Calculated properties

Q: What does ωB97M-V/SMD//B3LYP-D4 give for the acid hydrolysis of the Si–Cl bond in Si(SiH3)3–Cl (a cluster model of halogen-etched silicon) by H3O⁺ in aqueous solution (4 additional explicit water molecules, 1 M etchant, associative mechanism) (remark: this method missed its lab check; probably too high, as the hydronium must stay beside the bond)?
A: The Gibbs free energy of the reactant complex relative to the separated reactants at 25 °C is 29.8 kJ/mol, the ΔG(separated reactants → intermediate adduct) at 25 °C is 42.2 kJ/mol, the Gibbs free energy of TS2 (Si–Cl bond cleavage with 2 H transfers) relative to the separated reactants at 25 °C is 50.9 kJ/mol and the product-complex free energy at 25 °C, referenced to the free reactants is 45.9 kJ/mol.

Q: What does r²SCAN-D4/SMD//B3LYP-D4 give for the aqueous cleavage of the Si-O bond of Si(NH2)2(OH)-OSiH3 (a cluster model of silicon oxynitride) by HO2⁻ (keeping its O-O bond) (3 additional explicit water molecules, 1 M etchant, associative mechanism) (remark: this method missed its lab check)?
A: The Gibbs free energy of the reactant complex relative to the separated reactants at 25 °C is -6.8 kJ/mol, the ΔG at 25 °C from the separated reactants to the first transition state (Si–O bond formation with hydrogen transfer) is 39.0 kJ/mol, the Gibbs free energy of the first intermediate (adduct) relative to the separated reactants at 25 °C is 5.2 kJ/mol, the Gibbs free energy of the second transition state (H transfer) relative to the separated reactants at 25 °C is 12.3 kJ/mol, the ΔG(IM2) relative to isolated reactants (adduct, T = 25 °C) is -11.7 kJ/mol and the ΔG(isolated reactants → TS3) at 25 °C with the Si-O bond forming in TS3 is 28.9 kJ/mol.

Q: What does ωB97M-V/C-PCM//B3LYP-D4 give for HF-induced splitting of Si(OH)2F-GeH3 (SiGe model cluster) at its Si–Ge bond under aqueous conditions (3 additional explicit water molecules, 1 M etchant, associative mechanism) (remark: this method missed its lab check)?
A: The Gibbs free energy of the reactant complex relative to the separated reactants at 25 °C is 27.0 kJ/mol, the relative Gibbs free energy of TS1 (Si-F bond forming and 2 H transfers, 25 °C, separated reactants set to zero) is 42.5 kJ/mol, the Gibbs free energy of the first intermediate (adduct) relative to the separated reactants at 25 °C is 29.7 kJ/mol, the ΔG_TS2 relative to the free reactants (Si-Ge breaking, T = 25 °C) is 67.3 kJ/mol, the ΔG of the second intermediate vs. separated reactants (bond broken, new group bound to the center, 25 °C) is 54.1 kJ/mol and the product-complex free energy at 25 °C, referenced to the free reactants is -96.7 kJ/mol.

Task: estimate the ωB97M-V/C-PCM//B3LYP-D4 result for aqueous Ge–Ge hydrolysis of the germanium model cluster GeH2(GeH3)–GeH3 (direct reaction in pure water with 4 more waters included explicitly, no intermediate adduct) (remark: this method missed its lab check).
Answer: Gibbs free energy of the reactant complex relative to the separated reactants at 25 °C 42.6 kJ/mol, Gibbs energy of TS1 with respect to the separated reactants at 25 °C, step with Ge-O bond formation, Ge-Ge bond scission and 2 H transfers 187.5 kJ/mol, free energy at 25 °C of the bond-cleaved intermediate with a new group on the centre, relative to the isolated reactants 184.9 kJ/mol and product-complex free energy at 25 °C, referenced to the free reactants 52.8 kJ/mol

Q: What does PBE0-D3(BJ)/SMD//B3LYP-D4 give for the aqueous cleavage of the Ti-O bond of TiF3-OSi(OH)3 (a cluster model of a silicate of Ti) by water (model with 3 extra explicit waters, bond hydrolysis in pure water) (remark: this method missed its lab check; includes the metal's uptake of water; the metal may hold too few waters; forms with a further bridge, which can be much lower, were left out)?
A: The Gibbs free energy of the reactant complex relative to the separated reactants at 25 °C is -37.5 kJ/mol and the product-complex free energy at 25 °C, referenced to the free reactants is -15.0 kJ/mol.

Q: What does r²SCAN-D4/SMD//B3LYP-D4 give for the breaking of the Zr-O bond in a cluster model of ZrO2, Zr(OH)3-OZr(OH)3, on reaction with HF2⁻ in the aqueous phase (pathway with the entering group first bound to the metal, at 1 M etchant with 4 more explicit waters) (remark: this method missed its lab check; includes the metal's uptake of water; the metal may hold too few waters; forms with a further bridge, which can be much lower, were left out)?
A: The Gibbs free energy of the reactant complex relative to the separated reactants at 25 °C is -87.0 kJ/mol, the Gibbs free energy of the first transition state (Zr-F bond formation) relative to the separated reactants at 25 °C is -62.7 kJ/mol, the ΔG for forming the first intermediate, with the bond unbroken and a new non-water ligand on the metal, from the separate reactants at 25 °C is -121.4 kJ/mol, the second-transition-state Gibbs free energy relative to the reactant asymptote, Zr-F forms and Zr-O breaks, 25 °C is -95.9 kJ/mol, the ΔG(separated reactants → Int2) at 25 °C, with the bond still intact and a new ligand other than water on the metal is -147.0 kJ/mol and the Gibbs energy of the third transition state relative to the separated reactants (Zr-O forms and Zr-O breaks, 25 °C) is -98.4 kJ/mol.

Task: estimate the ωB97M-V/SMD//B3LYP-D4 result for aq. HO2⁻ oxidation of GeH2(SiH3)-SiH3 (Ge-Si bond, cluster model for SiGe) (1 M etchant, +4 explicit H2O, multi-step oxidation) (remark: this method missed its lab check).
Answer: Gibbs free energy of the reactant complex relative to the separated reactants at 25 °C 19.3 kJ/mol, Gibbs free energy of the first transition state (Si-O bond formation) relative to the separated reactants at 25 °C 30.9 kJ/mol, IM1 Gibbs energy minus the sum of the isolated reactant Gibbs energies (bond unbroken, T = 25 °C) 20.7 kJ/mol, ΔG_TS2 relative to the free reactants (Ge-Si breaking, T = 25 °C) 44.7 kJ/mol, Gibbs energy of the second reaction intermediate referenced to the infinitely separated reactants (after bond scission, with no group in its place, 25 °C) 15.9 kJ/mol and Gibbs energy of the third transition state relative to the separated reactants (Ge-O forms, O-O breaks and H transfer, 25 °C) 44.9 kJ/mol

Task: estimate the ωB97M-V/C-PCM//B3LYP-D4 result for hydrolysis of the Si–N bond in the silicon nitride cluster model Si(NH2)2(OH)-NHSiH3 by water in aqueous solution (microsolvated with 1 extra H2O, in neat H2O, associative (via adduct)) (remark: this method missed its lab check).
Answer: Gibbs free energy of the reactant complex relative to the separated reactants at 25 °C 11.5 kJ/mol, relative Gibbs free energy of TS1 (Si-O bond forming and 2 H transfers, 25 °C, separated reactants set to zero) 80.7 kJ/mol, Gibbs free energy of the first intermediate (adduct) relative to the separated reactants at 25 °C 0.0 kJ/mol, ΔG(IM2) relative to isolated reactants (adduct, T = 25 °C) 58.8 kJ/mol, Gibbs energy of the third reaction intermediate (adduct) minus the summed Gibbs energies of the individual reactants at 25 °C 45.8 kJ/mol and relative Gibbs energy of TS4 (Si-N bond breaking, 25 °C, separated reactants set to zero) 50.6 kJ/mol